Relaxed structures from a DFT study of the reaction Ga(CH3)3(g) → Ga(CH3)2* + CH3* (dissociative adsorption; Ga(CH3)2 goes to the N atom and CH3 to the Al atom) at two top atoms that face each other across a trough (bare Al and bare N) on clean AlN(10-10)

They can include metastable forms and reference structures, such as a clean host or a free molecule. Learned potentials proposed many of the starting structures, and made any amorphous part.

A slab (Al48C3GaH25N48), relaxed in r2SCAN+rVV10 with the first 48 atoms held:
125
Lattice="12.4152 0 0 0 9.9456 0 0 0 25" pbc="T T F"
H 0 4.48 6
H 3.104 4.48 6
H 6.208 4.48 6
H 9.311 4.48 6
H 0 9.453 6
H 3.104 9.453 6
H 6.208 9.453 6
H 9.311 9.453 6
H 0 2.213 6.542
H 3.104 2.213 6.542
H 6.208 2.213 6.542
H 9.311 2.213 6.542
H 0 7.186 6.542
H 3.104 7.186 6.542
H 6.208 7.186 6.542
H 9.311 7.186 6.542
Al 0 0 7.501
Al 3.104 0 7.501
Al 6.208 0 7.501
Al 9.311 0 7.501
N 0 1.898 7.501
N 3.104 1.898 7.501
N 6.208 1.898 7.501
N 9.311 1.898 7.501
Al 0 4.973 7.501
Al 3.104 4.973 7.501
Al 6.208 4.973 7.501
Al 9.311 4.973 7.501
N 0 6.871 7.501
N 3.104 6.871 7.501
N 6.208 6.871 7.501
N 9.311 6.871 7.501
Al 1.552 2.486 8.397
Al 4.656 2.486 8.397
Al 7.76 2.486 8.397
Al 10.863 2.486 8.397
N 1.552 4.385 8.397
N 4.656 4.385 8.397
N 7.76 4.385 8.397
N 10.863 4.385 8.397
Al 1.552 7.459 8.397
Al 4.656 7.459 8.397
Al 7.76 7.459 8.397
Al 10.863 7.459 8.397
N 1.552 9.357 8.397
N 4.656 9.357 8.397
N 7.76 9.357 8.397
N 10.863 9.357 8.397
N 1.561 1.877 10.184
N 4.656 1.874 10.176
N 7.75 1.877 10.185
N 10.863 1.876 10.177
Al 1.552 4.936 10.196
Al 4.656 4.935 10.196
Al 7.759 4.936 10.196
Al 10.863 4.939 10.198
N 1.55 6.848 10.176
N 4.656 6.847 10.178
N 7.761 6.848 10.177
N 10.863 6.849 10.182
Al 1.554 9.913 10.197
Al 4.656 9.916 10.187
Al 7.758 9.913 10.197
Al 10.863 9.911 10.193
Al 0.002 2.484 11.044
Al 9.309 2.484 11.043
Al 3.1 7.448 11.042
Al 6.211 7.448 11.042
Al 3.119 2.484 11.066
Al 6.192 2.484 11.066
N 0 4.369 11.088
N 3.104 4.367 11.084
N 6.208 4.367 11.084
N 9.311 4.368 11.088
Al 0.001 7.454 11.052
Al 9.31 7.454 11.052
N 0 9.338 11.08
N 3.116 9.335 11.089
N 6.196 9.335 11.089
N 9.311 9.338 11.08
N 3.13 1.855 12.899
N 6.181 1.855 12.899
N 9.314 1.852 12.874
N 12.413 1.852 12.874
N 0.005 6.827 12.892
N 3.09 6.822 12.87
N 6.221 6.822 12.871
N 9.307 6.827 12.892
Al 3.093 9.905 12.93
Al 6.219 9.905 12.929
Al 9.315 9.9 12.945
Al 12.412 9.9 12.946
Al 0.002 4.924 12.963
Al 3.105 4.914 12.952
Al 6.207 4.914 12.952
Al 9.309 4.924 12.963
Al 1.556 2.582 13.516
Al 7.756 2.582 13.516
Al 10.863 2.594 13.522
Al 4.655 7.481 13.521
Al 1.553 7.571 13.549
Al 7.758 7.57 13.548
Al 10.864 7.564 13.532
Al 4.655 2.594 13.691
N 1.554 4.33 13.722
N 7.757 4.33 13.722
N 10.863 4.342 13.726
N 4.656 4.371 13.727
N 1.554 9.327 13.699
N 7.758 9.327 13.699
N 10.863 9.315 13.72
N 4.656 9.267 13.752
H 3.725 1.873 15.492
H 5.564 1.874 15.487
Ga 4.657 9.401 15.81
C 4.646 1.475 15.953
H 2.979 7.405 15.979
H 6.361 7.432 16.005
H 2.108 8.921 16.269
H 7.213 8.961 16.278
C 3.047 8.401 16.452
C 6.28 8.433 16.465
H 4.65 1.925 16.947
H 3.145 8.195 17.521
H 6.182 8.239 17.537
